Computed values

* hydroxylated monoclinic HfO2(-111) with 2.3 terminal and 2.3 bridging OH/nm², reaction O-H* + RuCp2 → O-Ru(C5H5)* + CpH (first ligand exchange), 1.31 nm² supercell: r2SCAN+rVV10 (remark: not checked against measurements; the reference surface relaxed to a lower form) precursor-state adsorption energy before reaction (negative = bound) -0.80 eV, reaction energy from separated reactants to separated products 2.17 eV, reaction energy at the most stable site found, from separated reactants to separated products 0.76 eV, reaction energy excluding product desorption (separated reactants to adsorbed products) 0.55 eV, ΔE_des of the gaseous product 1.62 eV
* amorphous InGaZnO4 of low density (4.75 g/cm³), In atom (neighbours O at 2.01, 2.05, 2.09 and 2.10 Å; nearest metal In at 3.22 Å; 2.15 Å from the defect) at an O vacancy (charge +2; the missing O was bonded to 2 In and 1 Ga; nearest metals In at 2.1 Å, In at 2.3 Å, Ga at 2.7 Å, Ga at 3.3 Å and Ga at 3.9 Å): LAK on r2SCAN geometries (remark: such values missed their lab check, which had only other elements; a learned potential made the glass) C_Q(¹¹⁵In) 228 MHz, electric-field-gradient (EFG) asymmetry η 0.72